First-principles data

a-Si3N4 surface bearing 4.3 NH2 groups and 4.3 NH groups per nm², reaction N-H* + Si3H8 → N-SiH2(SiH3)* + SiH4, 1.16 nm² cell by r2SCAN+rVV10 (remark: its edge-sharing tetrahedra may be unusually reactive; one patch of a glass that a learned potential made; other bonds change too; the slab has a lower form) -> final-state (FS) bond length of the new Si–N bond 1.70 Å
Si(111) covered by 1 ML H (one per top Si atom), etch step (*Si)3SiH + NH3(g) → (*Si)2SiH(NH2) + *SiH (NH3 breaking the Si-Si back bond), 1.15 nm² cell by r2SCAN+rVV10 -> d_Si-N (new bond, product) 1.74 Å, d_Si-H (new bond, product) 1.49 Å
SiOCH model surface of methylated a-SiO2 (2.8 Si-CH3/nm², 1.4 OH/nm²), reaction OH* + benzotriazole → C6H4N3* + H2O, 1.45 nm² cell by r2SCAN+rVV10 (remark: one patch of a glass that a learned potential made; the slab may have a lower form) -> final-state (FS) bond length of the new Si–N bond 1.77 Å
AlN(0001) with every outermost Al atom capped, 75% by NH2 and 25% by NH3, reaction N-H* + Si(nPr)(OMe)3 → N-Si(nPr)(OMe)2* + MeOH (Si(nPr)(OMe)3 = trimethoxy(propyl)silane), 1.00 nm² cell by r2SCAN+rVV10 (remark: the polar slab has an unscreened field) -> final-state (FS) bond length of the new Si–N bond 1.71 Å